First-principles data

Formula, Symmetry, Functional, Remark, Result
Bi2Sc2TeSe, P4mm, MS1, -, electronic density of states near the Fermi level (within about 0.2 eV) 0.147 states/eV per atom
CuGaSi2O6, R3, HSE06, doubtful, hole effective mass m_h* harmonically averaged over directions 4.142 m₀